Computed values

Formula & Symmetry & System & Method & Result \\
\hline
AlScYN3 & P3m1, trigonal & -1.6% uniaxial strain parallel to [1-100] & PBEsol & atomic volume 11.2 Å^3/atom \\
WHfLi2O6 & R-3, rhombohedral & - & r2SCAN & εs 65.0 \\
Ag5Pt & Cmmm, orthorhombic & - & PET-OMat-S (machine-learned potential) & lowest optical phonon frequency at Γ (imaginary shown as negative) 88.66 1/cm \\
I2Br & C2, monoclinic & +1% uniaxial strain parallel to [010] & r2SCAN+D3(BJ) & first-shell Br bond distance (max.) 2.763 Å \\